1. ScPd₅As (space group P4/mmm, No. 123): r2SCAN+rVV10 density of electronic states g(E) within roughly 0.2 eV on either side of the Fermi level 0.224 states/eV per atom
2. NbWMoSe6 (space group Cm), at 1 GPa: r2SCAN+D3(BJ) density of electronic states g(E) within roughly 0.2 eV on either side of the Fermi level 0.388 states/eV per atom
3. HfRh₄In₂Si (space group P4/mmm, No. 123): rVV10 density of electronic states g(E) within roughly 0.2 eV on either side of the Fermi level 0.501 states/eV per atom
4. Co₅Ni (space group Cmmm, No. 65), uniaxial strain ∥ [100]: -0.8%: PBEsol density of electronic states g(E) within roughly 0.2 eV on either side of the Fermi level 1.108 states/eV per atom, spin polarisation near the Fermi level -72.78 %, maximum atom-resolved spin moment 1.677 μB, energy relative to the unstrained structure 0.366 meV/atom, uniaxial stress (+ tensile, − compressive) -1.450 GPa
5. MnCo₅Ga₂ (space group I4/mmm, No. 139), (110) plane strained biaxially by +2%: PBEsol density of electronic states g(E) within roughly 0.2 eV on either side of the Fermi level 0.800 states/eV per atom, spin polarisation near the Fermi level -35.38 %, maximum atom-resolved spin moment 2.722 μB, energy relative to the unstrained structure 5.518 meV/atom, direction-averaged in-plane stress σ_ip (positive for tension) 3.997 GPa
6. Hf₂ZrCo₃ (space group P4/mmm, No. 123): LDA density of electronic states g(E) within roughly 0.2 eV on either side of the Fermi level 1.059 states/eV per atom, maximum atom-resolved spin moment 0.000 μB
7. Tl₃GaAlSb₅ (space group Imm2, No. 44), (010) plane strained biaxially by -1.6%: BLYP density of electronic states g(E) within roughly 0.2 eV on either side of the Fermi level 0.058 states/eV per atom
8. VSiC2 (space group R3m): vdW-DF-cx density of electronic states g(E) within roughly 0.2 eV on either side of the Fermi level 0.531 states/eV per atom, average electron speed at the Fermi level 2.526 10⁵ m/s
9. YHgSTe (space group R3̄m, No. 166): rev-vdW-DF2 density of electronic states g(E) within roughly 0.2 eV on either side of the Fermi level 0.666 states/eV per atom
10. Ti2Pd2Co2ZnAl (space group P-4m2): MS0 density of electronic states g(E) within roughly 0.2 eV on either side of the Fermi level 0.422 states/eV per atom
11. Ta₂Se₃ (space group P2₁/m, No. 11), uniaxial strain ∥ [100]: +0.5%: optB88-vdW density of electronic states g(E) within roughly 0.2 eV on either side of the Fermi level 0.434 states/eV per atom
12. RuO2 (space group P42/mnm), -1% biaxial strain in the (001) plane: optB88-vdW density of electronic states g(E) within roughly 0.2 eV on either side of the Fermi level 0.575 states/eV per atom, energy relative to the unstrained structure 2.788 meV/atom, direction-averaged in-plane stress σ_ip (positive for tension) -4.255 GPa